Calculated properties

LaGe2 (lanthanum germanide) in Fd-3m
functional: DFT (PBE)
net spin moment: 0.00 μB per atom

Zn3Hf4O9F4 in R3
functional: hybrid DFT (HSE06)
calculated direct gap E_g^dir: 5.40 eV
theoretical density: 7.96 g/cc
signed distance to the hull of all other phases (positive above): 74 meV per atom

Nd2Dy4O9 (neodymium dysprosium oxide) in Cm
functional: DFT (r2SCAN)
E_form: -3.79 eV per atom

TaV2H (tantalum vanadium hydride) in P6_3/mmc
functional: DFT (r2SCAN)
theoretical density: 9.80 g/cc
signed distance to the hull of all other phases (positive above): 20 meV per atom
E_coh per atom: 5.08 eV per atom
DOS at the Fermi level: 0.18 per eV per atom

Rb2SiO3 in Cmcm
functional: DFT (PBE)
calculated direct gap E_g^dir: 3.52 eV

PbLa2Se4 in I-42d
functional: DD-r2SCANH with spin-orbit coupling
E_g^dir − E_g (DD-r2SCANH): 0.01 eV

intermetallic ScFeInAl4 in P4/mmm
functional: DFT (r2SCAN)
bulk modulus: 91 GPa

rhombohedral graphite (C) in R-3m
functional: hybrid DFT (HSE06)
calculated E_g: 0.00 eV
expt.: C (phase not stated): band gap 5.5 eV (293 K, insulating carbon)